| Crystal | Symmetry | Case | Method | Result |
|---|---|---|---|---|
| θ-aluminum oxide | C2/m, monoclinic | Hf–F defect pair (Hf_{Al}–F_{O}) | r2SCAN | ε(0/2+) − E_v 3.97 eV; ε(-/0) − E_v 4.49 eV; ε(2-/-) − E_v 5.30 eV |
| (100)-oriented Ca3P4Si2 surface | P21/c, monoclinic | terminated by Ca (out of CaSi) over half a plane of P, Si, 2 Ca, Si (out of CaSi) and P, from the bulk band edges | r2SCAN | ionization potential 1.82 eV |